Relaxed structures from a DFT study of the reaction SiH2I2* → SiH2I* + I* on Si-terminated MnP-type RhSi(011) (axes b < a < c) precovered with 4.4 PF3 per nm²

They can include metastable forms and reference structures, such as a clean host or a free molecule. Learned potentials proposed many of the starting structures, and made any amorphous part.

A slab (F21P7Rh48Si48), relaxed in rev-vdW-DF2 with the first 48 atoms held:
124
Lattice="13.2151 0 0 -5.5688 11.9845 0 0 0 25" pbc="T T F"
Si 12.645 1.027 6
Si 5.431 1.414 6
Si 7.949 4.023 6
Si 0.735 4.41 6
Si 3.253 7.019 6
Si 9.255 7.406 6
Si -1.443 10.016 6
Si 4.559 10.403 6
Rh 10.353 0.718 6.726
Rh 1.421 2.201 6.726
Rh 5.657 3.714 6.726
Rh 9.94 5.197 6.726
Rh 0.961 6.71 6.726
Rh 5.244 8.194 6.726
Rh -3.735 9.707 6.726
Rh 0.548 11.19 6.726
Rh 3.475 0.243 6.992
Rh 7.711 1.756 6.992
Rh -1.221 3.239 6.992
Rh 3.015 4.752 6.992
Rh 7.298 6.235 6.992
Rh -1.681 7.748 6.992
Rh 2.602 9.231 6.992
Rh 6.838 10.744 6.992
Si 3.701 2.543 7.718
Si 9.702 2.93 7.718
Si -0.995 5.539 7.718
Si 5.006 5.926 7.718
Si 7.524 8.535 7.718
Si 0.31 8.922 7.718
Si 2.828 11.531 7.718
Si -4.386 11.918 7.718
Si 0.161 2.173 8.795
Si 6.162 2.559 8.795
Si 8.68 5.169 8.795
Si 1.466 5.556 8.795
Si 3.984 8.165 8.795
Si -3.23 8.552 8.795
Si -0.712 11.161 8.795
Si 5.289 11.548 8.795
Rh 6.848 0.35 9.521
Rh 11.084 1.863 9.521
Rh 2.152 3.346 9.521
Rh 6.388 4.859 9.521
Rh -2.544 6.343 9.521
Rh 1.692 7.856 9.521
Rh 5.975 9.339 9.521
Rh -3.004 10.852 9.521
Rh 4.216 1.403 9.741
Rh 8.453 2.912 9.728
Rh -0.485 4.399 9.723
Rh 3.76 5.91 9.724
Rh 8.04 7.396 9.734
Rh -0.948 8.91 9.733
Rh 3.339 10.391 9.726
Rh 7.581 11.898 9.73
Si 9.153 0.678 10.505
Si 1.897 1.091 10.518
Si 4.473 3.677 10.492
Si 10.406 4.105 10.52
Si -0.269 6.701 10.461
Si 5.716 7.093 10.524
Si 8.29 9.67 10.522
Si 1.013 10.092 10.525
Si 5.592 0.44 11.631
Si 11.725 0.768 11.61
Si 0.902 3.436 11.599
Si 7.044 3.772 11.62
Si 9.433 6.453 11.642
Si 2.357 6.778 11.608
Si 4.713 9.447 11.617
Si -2.377 9.781 11.65
Rh 7.731 1.567 12.216
Rh -1.389 3.171 12.22
Rh 3.039 4.555 12.179
Rh 7.128 6.181 12.23
Rh 2.438 9.175 12.213
Rh 6.847 10.559 12.226
Rh 3.296 0.181 12.254
Rh -1.682 7.585 12.264
Rh 0.332 5.613 12.466
Rh 0.666 1.186 12.824
Rh 5.031 2.584 12.8
Rh 9.208 4.164 12.819
Rh 8.838 8.599 12.821
Rh -0.188 10.142 12.847
Rh 4.168 11.586 12.831
Si 5.265 4.928 12.945
Rh 4.468 7.123 12.877
Si 9.953 1.944 12.958
Si 2.699 2.372 12.985
Si -1.938 5.345 13.017
Si 0.578 7.9 12.98
Si 6.492 8.34 13.002
Si -4.161 10.954 13.037
Si 1.843 11.337 13.014
P 0.081 1.659 14.915
P 5.165 2.168 14.98
P 8.794 4.097 15.011
P 3.707 6.856 14.967
P 8.957 8.191 15.007
P -0.585 10.055 15.038
P 4.487 11.078 14.97
F 0.515 3.084 15.448
F 11.817 1.681 15.495
F 3.397 5.39 15.491
F 2.363 7.505 15.501
F 6.061 1.042 15.635
F 3.788 9.818 15.619
F 5.928 10.837 15.585
F 8.294 2.761 15.698
F 7.808 5.091 15.742
F 9.855 7.074 15.672
F -1.08 8.713 15.721
F 3.826 1.854 15.774
F 7.619 7.886 15.803
F -1.56 11.044 15.788
F 5.621 3.371 15.898
F 10.055 4.314 15.943
F -3.802 9.407 15.912
F 9.548 0.151 16.026
F 0.686 10.263 15.958
F 0.731 0.802 16.074
F 4.658 7.28 16.149
